First-principles data

Crystal  Symmetry  Case  Theory  Ionisation energy [eV]
Hf1 S2 Se4 Sn2  -  neutral selenium vacancy (V_{Se}) (next to 2 Hf and 1 Sn) in a sheet, 27 atoms/cell  SCAN+rVV10  6.0
Ba1 Br2 Hg1 O2 Pb1(010)  Cm, #8  4.1 Å thick layer  HSE06 hybrid DFT  6.6
Cu1 In1 S1 Te1(010)  Cc, #9  12.4 Å thick layer  WC  5.0
K4 Sb2 Zn1(112̄0)  R3̄m, #166  11.9 Å thick layer  HSE06 hybrid DFT  3.3
Ga3 N2 P1(101̄0)  P31m, #157  10.2 Å thick layer  DFT (PBEsol)  5.6
ordered Hg₀.₂Zn₀.₈Se₀.₄Te₀.₆(112̄0)  R3m, #160  6.3 Å thick layer  DFT (PBEsol)  5.3
Re2STe3  P-1  sheet, 2 layers  vdW-DF  4.8
HgZnTe2  Pmn21  (100) surface, 6.6 Å film  DFT (PBEsol)  5.1